Computed values

We ran r²SCAN with a full core hole on an O atom (neighbours In at 2.07 Å (which has 5 O), In at 2.08 Å (5 O), In at 2.11 Å (6 O)) in amorphous In-Ga-O with In:Ga = 2:1 (defect-free quenched configuration #6, spectral broadening 1 eV, measured ZnO peak used as the energy calibration standard) (remark: such values missed their lab check; a learned potential made the glass) and found that its rising-edge energy at 0.25 Mb in the O K-edge absorption spectrum is 531.33 eV, its absorption-weighted mean photon energy ⟨E⟩ at the O K edge from 528 to 548 eV is 538.49 eV, its O K-edge NEXAFS peak position (1st of 5) is 533.0 eV, its energy of the 2nd of 5 peaks in the O K-edge XANES is 535.0 eV, its energy of the 3rd of 5 peaks in the O K-edge XAS spectrum is 538.4 eV and its 4th peak energy in O K-XANES (of 5 peaks) is 544.4 eV.